| crystal | symmetry | case | functional | remark | result | measured |
|---|---|---|---|---|---|---|
| BaVGe₃O₉ | P6̄c2, No. 188 | - | PBE+U | - | net magnetization 0.00 Bohr magnetons per atom | - |
| RbBr (rubidium bromide) | Pm3̄m, No. 221 | (001) in-plane biaxial strain of +2%, no out-of-plane cell relaxation | LDA (VWN) | - | calculated E_gap 3.89 eV | unstrained RbBr (rocksalt, Fm-3m): band gap 7.4 eV |
| hexagonal-diamond Ge | P63/mmc | started as lonsdaleite | MACE-MPA-0 (machine-learned potential) | - | shear modulus (VRH average) 47.00 GPa; E_Hill 117.1 GPa; elastic stiffness coefficient c11 140.9 GPa; elastic stiffness coefficient c12 49.75 GPa; elastic stiffness coefficient c13 35.70 GPa; elastic stiffness coefficient c33 167.8 GPa | Ge (Fd-3m): shear modulus 54.8 GPa, Young's modulus 130 GPa |
| YPtSb | F-43m | -1% biaxial strain in the (001) plane | LDA | doubtful: the gap is so narrow that the bands may be inverted | effective mass of electrons 0.04 m_e | - |